DFT results

At the HSE06+BSE level, GaTlF6 (R-3) shows a binding energy of the lowest zero-momentum exciton of 1.228 eV, a lowest bright exciton energy of 3.918 eV and a n(589 nm) with excitonic effects of 1.679.
At the optB88-vdW level, MnIrCoGe (F-43m, No. 216) shows an average DOS within approximately ±0.2 eV of the Fermi level of 0.275 states/eV per atom, an avg. Fermi velocity vF of 5.576 10⁵ m/s, a spin polarisation in the vicinity of the Fermi level of 97.07 % and a maximum spin magnetic moment on a single atom of 3.295 Bohr magnetons.
According to PBEsol+D3(BJ), C₁₄H₈S₆ (P2₁/c, No. 14) has a calculated Eg of 1.08 eV.
According to DFT-PBEsol, rock-salt TbTe (-1% (110) biaxial strain) has a mean in-plane stress (negative in compression) of -0.781 GPa.
At the hybrid DFT (HSE06) level, Mg₆Te₅Se (C2/m, No. 12) (uniaxial ε_[010] = -3.6%, ε⊥ = 0) shows a calculated Eg of 0.97 eV.
At the DFT (r2SCAN) level, ScNbMnFe (P4/nmm) (remark: doubtful: it includes the strain energy of another functional's geometry) shows a total energy with respect to the F-43m-ordered phase of -28.95 meV atom⁻¹.
According to DFT (r2SCAN), FePtNi₄ (Cmmm, No. 65) (+4.5% (100) biaxial strain) has a maximum first-shell bond length around nickel of 2.714 angstrom and a strain along the (100) plane normal of -5.439 %.
According to PET-OMat-S (machine-learned potential), Fe₅Ga₄Si (P4/mmm, No. 123) has a V/N of 11.8 Å3/atom.